Computed values

- PtCd₂Zn [P4/mmm, tetragonal], -1% uniaxial strain along [001]: optB88-vdW (remark: doubtful) strain energy per atom 0.741 meV/atom